Calculated properties

* RbKHf6Ti9C12O6 [P312], face: (1 1 -4): r²SCAN (remark: with most of the surface rearranged) fractional {11−4} facet area of the equilibrium crystal shape (ECS) 38 %